Computed values

r2SCAN meta-GGA predicts that the Sn 3d level in stannite-type Cu2HgSnTe4 (reference: white tin, in space group 141) has a binding energy from the Fermi level of 486.09 eV, a binding energy shift of 1.19 eV, an initial state part of the shift of 0.79 eV and a screening part of the shift of 0.40 eV.

HSE06 hybrid DFT predicts that the Ba 3d5/2 level in tetragonal BaNb4O6 (space group P4/mmm) has a binding energy from the Fermi level of 776.38 eV.